r2SCAN meta-GGA predicts that MgCaRh2Ge2 (P4mm) has a ΔE_f of -0.7 eV atom⁻¹.
HSE06 hybrid DFT predicts that cotunnite-type MgH2 (remark: doubtful: it includes the strain energy of another functional's geometry) has a ΔE_f of -0.1 eV atom⁻¹. Measurements on MgH2 (α, rutile, P42/mnm) find a formation enthalpy of -73.2 kJ/mol, or -0.253 eV/atom.
optPBE-vdW gives Cs2TiBr5I (No. 107) a ΔE_f of -1.8 eV atom⁻¹.
DFT (PBEsol) gives HfNiP (No. 194) a ΔE_f of -1.2 eV atom⁻¹.
OFR2 predicts that LuTa2Ru3 (No. 123) has a ΔE_f of -0.4 eV atom⁻¹.
DFT (PBEsol) gives PtNi3Se6 (R3) a ΔE_f of -0.3 eV atom⁻¹.
optB88-vdW predicts that MgHg2Zn3Se6 (No. 156) has a ΔE_f of -0.6 eV atom⁻¹.
RPA@r2SCAN gives Na3SeF (No. 221) a ΔE_f of -2.0 eV atom⁻¹.